Simulation summary

1. Ca3Cu (P4/mmm): HSEsol density of states within about 0.4 eV of the Fermi level 0.752 states/eV per atom
2. La2Ni4GeSi3 (P-4m2), neutral La monovacancy, calculated in a cell of 30 atoms: GGA-PBEsol density of states within about 0.4 eV of the Fermi level 0.625 states/eV per atom
3. Sc3TiPd4 (Fmmm): r²SCAN density of states within about 0.4 eV of the Fermi level 0.857 states/eV per atom
4. Zr2TiSnTe8 (P2/m): r²SCAN+D3(BJ) density of states within about 0.4 eV of the Fermi level 0.389 states/eV per atom
5. C14 YOs2, Ca-on-Y substitution, x_Ca = 8.33%: r²SCAN density of states within about 0.4 eV of the Fermi level 0.872 states/eV per atom
6. Sr3TaGa2O9 (P-3m1): GGA-PBEsol density of states within about 0.4 eV of the Fermi level 0.448 states/eV per atom
7. BaCaPd10 (Pmmm), neutral Pd monovacancy (site 3 of 5), calculated in a cell of 24 atoms: v2-sregTM density of states within about 0.4 eV of the Fermi level 0.877 states/eV per atom
8. MgYRh (P31m), Zr-on-Y substitution, 1 in every 9 substituted: r²SCAN+D3(BJ)-ATM+SOC density of states within about 0.4 eV of the Fermi level 0.559 states/eV per atom
9. ZrSi2 (C2/c), Mn-on-Zr substitution, 1 in every 10 substituted: GGA-PBEsol density of states within about 0.4 eV of the Fermi level 0.291 states/eV per atom, spin polarisation near the Fermi level 3.01 %, net spin moment of the cell 2.998 μB, largest spin moment on one atom 2.627 μB
10. Mg6LaIn2 (P4/mmm), Ga-on-In substitution, 1 in every 8 substituted: rMS-RPBEl density of states within about 0.4 eV of the Fermi level 0.404 states/eV per atom
11. BaPdSi (P2_13), Ge-on-Si substitution, 1 in every 8 substituted: vdW-DF3-opt1 density of states within about 0.4 eV of the Fermi level 0.346 states/eV per atom
12. Co5Ni6Cu (Cmmm), Ga-on-Co substitution (site 2 of 3), 1 in every 15 substituted: r²SCAN+rVV10 density of states within about 0.4 eV of the Fermi level 0.834 states/eV per atom, spin polarisation near the Fermi level -65.77 %, net spin moment of the cell 37.76 μB, largest spin moment on one atom 2.024 μB